Simulation summary

Task: estimate the B2GP-PLYP-D3(BJ)//ωB97X-D3(BJ) result for bond scission in a free Pd(CO)2 molecule to form Pd(CO) and CO (remark: not checked against measurements).
Answer: bond dissociation energy at 0 K 1.52 eV

Task: estimate the r2SCAN with HSE06 band edges result for substitutional S on the O site in ordered Hf0.5Zr0.5O2 (#4) (ordered alloy structure, 2a position with a local environment of 2 Zr, 1 Hf and 1 O, site–neighbour distances averaging 2.21 Å) (remark: an unsure finite-size correction; the host's gap may be too narrow).
Answer: transition level above valence band (+4/+2) 1.33 eV and transition level below conduction band (+4/+2) 4.38 eV

Task: estimate the PBE0-D3(BJ)//ωB97X-D3(BJ) result for bond scission in a free SiH(NH2)2 molecule to form SiH(NH2) and NH2 (remark: not checked against measurements).
Answer: bond dissociation energy at 0 K 2.87 eV

Q: What does rev-vdW-DF2 give for atomic Ti adsorbed on Si-terminated C54-TiSi2(111) precovered with 2.2 Ti(Cp) per nm² (1.82 nm² surface supercell) (remark: this method missed its lab check on clean surfaces; the program warned about an electronic state)?
A: The formation energy (against Ti(s)) is 0.11 eV.

Q: What does HSE06 give for the Σ19 (532)[-111] symmetric tilt grain boundary in diamond-cubic Si (remark: not checked against measurements)?
A: The grain boundary energy is 0.875 J/m².

Task: estimate the HSE06 + transition-state theory with a kT/h prefactor result for an O vacancy near the interface of SiO2 on Si0.75Ge0.25(001) strained to Si (0.1 Å into the amorphous SiO2 from interface 1, total charge 0, reaction: Si-Si + H2O → Si-OH + H-Si) (remark: one path at one site in one model; not checked against measurements).
Answer: log10 of the zero-point-corrected forward rate per second (at 125 °C) -4.5, log10 of the zero-point-corrected forward rate per second (at 400 °C) 2.8, log10 of the zero-point-corrected reverse rate per second (at 125 °C) -20.4 and log10 of the zero-point-corrected reverse rate per second (at 400 °C) -6.6

Q: What does r2SCAN give for an O atom (bonded to 2 In and 2 Zn; 3.26 Å from the defect) at an O vacancy holding one H (charge -1; as H on metal; the missing O was bonded to 3 In; nearest metals In at 2.1 Å, In at 2.1 Å, In at 2.2 Å, Ga at 3.3 Å and In at 3.3 Å) in amorphous In-Ga-Zn-O (In:Ga:Zn = 2:1:2) (remark: not checked against measurements; a learned potential made the glass; metals trap two of the electrons, and in HSE06 such forms are almost never as stable as charge +1; without the cell's charged background, about 0.2 eV higher per unit of positive charge; with the core hole its sign may differ)?
A: The initial-state O 1s binding-energy shift (relative to its element's mean in the defect-free film) is -0.46 eV and the initial-state O 1s binding-energy shift (relative to the same atom without the defect) is -0.11 eV.

Q: What does r2SCAN-D4//ωB97X-D3(BJ) give for dissociative electron attachment to gas-phase Sr(OH)2 forming OH⁻ and Sr(OH) (remark: not checked against measurements)?
A: The thermochemical threshold energy at 0 K is 2.74 eV.

Q: What does HSE06 (relaxed in HSE06) give for O interstitial in amorphous In-Ga-Zn-O (In:Ga:Zn = 2:1:1) (site giving a peroxo group in the 0 state, bound through one O to two In at 2.12 and 2.22 Å and through the other to Zn at 2.01 Å and In at 2.16 Å) (remark: a learned potential made the glass; not checked against measurements, and a related check on crystals missed; the RPA puts such levels lower in energy; one site in one model)?
A: The transition level below conduction band (0/-2) is 0.39 eV.

Task: estimate the PBE0-D3(BJ)//ωB97X-D3(BJ) result for the vapor-phase elimination of atomic I from BF2I to give BF2 (remark: not checked against measurements).
Answer: bond dissociation energy at 0 K 3.50 eV

Q: What does HSE06 on r2SCAN geometries give for an O atom (bonded to 1 In, 1 Ga and 2 Zn; 3.93 Å from the defect) at an O vacancy (charge +2; the missing O was bonded to 1 In, 2 Ga and 1 Zn; nearest metals Zn at 2.0 Å, In at 2.1 Å, Ga at 2.2 Å, Ga at 2.3 Å and In at 3.7 Å) in amorphous In-Ga-Zn-O (In:Ga:Zn = 3:1:2) (remark: such values missed their lab check; a learned potential made the glass; includes a lasting rearrangement of the glass)?
A: The quadrupole coupling C_Q of ¹⁷O is -2.25 MHz.

Task: estimate the LAK on r2SCAN geometries result for an H atom (of a hydroxyl; nearest O at 1.003 and 1.62 Å; its O has Zn at 2.13 Å (which has 5 O), In at 2.20 Å (6 O), In at 2.28 Å (5 O)) at interstitial H (charge +1; as a hydroxyl; nearest metals Zn at 2.4 Å, In at 2.6 Å, Ga at 2.6 Å, In at 2.7 Å and In at 2.8 Å) in amorphous In-Ga-Zn-O (In:Ga:Zn = 10:1:1) (remark: such values missed their lab check, which had only other elements; a learned potential made the glass).
Answer: quadrupole coupling C_Q of ²H 0.180 MHz and field-gradient asymmetry η 0.04